At the DFT-PBEsol level, the (100) surface of LaPt2Ge (Pnma) (7.6 Å film) shows a γ_surf of 1.47 J/m². According to DFT-PBEsol, a (11-20)-oriented surface of PtFeO2 (R-3m, no. 166) (8.3 Å thick film) (remark: doubtful) has a γ_surf of 1.49 J/m². At the PET-MAD-S 1.6 (machine-learned potential) level, a (110)-oriented surface of Fr2TlRhF6 (Fm-3m, no. 225) (6.5 Å thick film) shows a γ_surf of 0.30 J/m². At the DFT-PBEsol level, a (10-11)-oriented surface of SrMg2Cu2Sn2 (R-3m, no. 166) (11.5 Å thick film) shows a γ_surf of 1.21 J/m². According to hybrid DFT (HSE06), a (100)-oriented surface of Ta3Al2 (P4/mbm, no. 127) (6.9 Å thick film) (remark: doubtful: it includes the strain energy of another functional's geometry) has a γ_surf of 2.96 J/m². According to BEEF-vdW, the (10-10) surface of Mg3Ag2Ga4Al2 (P-3m1) (7.6 Å film) (remark: doubtful: it includes the strain energy of another functional's geometry) has a γ_surf of 0.81 J/m². According to SG4, a (11-20)-oriented surface of IrB3 (P-6m2, no. 187) (7.3 Å thick film) has a γ_surf of 2.40 J/m². At the DFT (LDA) level, a (10-10)-oriented surface of Hf2As (P-62m, no. 189) (6.2 Å thick film) (remark: doubtful: it includes the strain energy of another functional's geometry) shows a γ_surf of 1.78 J/m². According to DFT-PBEsol, a (101)-oriented surface of HfSb2 (I4/mcm, no. 140) (4.5 Å thick film) has a γ_surf of 1.08 J/m². According to hybrid DFT (HSE06), the (110) surface of Al2SiS (I-42d) (11.7 Å film) has a γ_surf of 0.79 J/m². At the BEEF-vdW level, a (100)-oriented surface of LaPtRhGe2 (P4/nmm, no. 129) (8.5 Å thick film) (remark: doubtful: it includes the strain energy of another functional's geometry) shows a γ_surf of 1.16 J/m². At the hybrid DFT (HSE06) level, a (11-20)-oriented surface of HfTi3C2As2 (P3m1, no. 156) (8.0 Å thick film) (remark: doubtful: it includes the strain energy of another functional's geometry) shows a γ_surf of 2.06 J/m². According to DFT (LDA), the (100) surface of Hg2SeTe (P-4m2) (6.7 Å film) (remark: doubtful: it includes the strain energy of another functional's geometry) has a γ_surf of 0.29 J/m². According to r2SCAN+rVV10, the (100) surface of CdZnO2 (Pna21) (11.8 Å film) has a γ_surf of 1.14 J/m². According to hybrid DFT (HSE06), a (001)-oriented surface of V4Rh4Co (I4/mmm, no. 139) (7.3 Å thick film) (remark: doubtful: it includes the strain energy of another functional's geometry) has a γ_surf of 2.93 J/m². At the DFT (LDA) level, a (100)-oriented surface of Cd2ZnSeTe2 (Cmc21, no. 36) (6.6 Å thick film) (remark: doubtful: it includes the strain energy of another functional's geometry) shows a γ_surf of 0.38 J/m². At the SG4 level, the (10-10) surface of Sc3Pt2Ag3 (P-62m) (12.5 Å film) (remark: doubtful: it includes the strain energy of another functional's geometry) shows a γ_surf of 1.86 J/m². According to DFT (r2SCAN), a (100)-oriented surface of Sr2NiH5 (I4mm, no. 107) (5.2 Å thick film) has a γ_surf of 0.75 J/m². At the PET-OMAD-S (machine-learned potential) level, a (10-11)-oriented surface of Rh3Sn4 (R-3m, no. 166) (10.5 Å thick film) shows a γ_surf of 0.98 J/m². According to hybrid DFT (HSE06), a (110)-oriented surface of BaCuSn (C2/m, no. 12) (8.3 Å thick film) (remark: doubtful: it includes the strain energy of another functional's geometry) has a γ_surf of 0.80 J/m². At the vdW-DF3-opt2 level, the (001) surface of Pt5Cu6Zn (Immm) (17.1 Å film) (remark: doubtful: it includes the strain energy of another functional's geometry) shows a γ_surf of 2.04 J/m². According to vdW-DF3-opt2, a (100)-oriented surface of WTi3Mo2C6 (C2/m, no. 12) (9.2 Å thick film) (remark: doubtful: it includes the strain energy of another functional's geometry) has a γ_surf of 3.35 J/m². According to PET-OMat-S (machine-learned potential), the (0001) surface of Pd2Sn3 (P63/mmc) (6.5 Å film) has a γ_surf of 0.56 J/m². According to DFT-PBEsol, the (10-10) surface of YCuIn (P-62m) (12.9 Å film) has a γ_surf of 1.50 J/m². According to DFT (LDA), the (110) surface of MgZrPdCu (F-43m) (11.3 Å film) (remark: doubtful: it includes the strain energy of another functional's geometry) has a γ_surf of 1.60 J/m². At the PET-OMat-S (machine-learned potential) level, a (110)-oriented surface of HfTiMoNi (P4mm, no. 99) (11.2 Å thick film) shows a γ_surf of 1.96 J/m². At the PET-MAD-S 1.6 (machine-learned potential) level, a (110)-oriented surface of RuPtZnAl (F-43m, no. 216) (8.5 Å thick film) shows a γ_surf of 1.99 J/m². At the PET-OMat-S (machine-learned potential) level, a (101)-oriented surface of ErAu4 (I4/m, no. 87) (3.5 Å thick film) shows a γ_surf of 1.00 J/m². According to DFT (r2SCAN), a (110)-oriented surface of Cs2KCrBr6 (Fm-3m, no. 225) (15.7 Å thick film) has a γ_surf of 0.18 J/m². At the hybrid DFT (HSE06) level, a (110)-oriented surface of Zr3Au (P4/mmm, no. 123) (6.8 Å thick film) (remark: doubtful: it includes the strain energy of another functional's geometry) shows a γ_surf of 1.68 J/m². According to HSE12s, a (010)-oriented surface of HfRhAs (Pnma, no. 62) (7.8 Å thick film) (remark: doubtful: it includes the strain energy of another functional's geometry) has a γ_surf of 2.11 J/m². According to DFT-PBEsol, a (100)-oriented surface of Pt2AuAg8 (C2/m, no. 12) (7.0 Å thick film) has a γ_surf of 1.74 J/m².